[rev-vdW-DF2] CH₃C(O)₂CHC(CH)O(a) → CH₃C(O)₂CHC(C)O(a) + H(a) on the Ir(100) facet: C-H separation at the saddle point for the dissociating bond = 1.44 Å, ν‡ (magnitude of the imaginary frequency, fixed slab) = 742 cm^-1, net Bader charge on the adsorbate in the activated complex = -1.43 e, ZPE(TS) − ZPE(reactant state) = -0.13 eV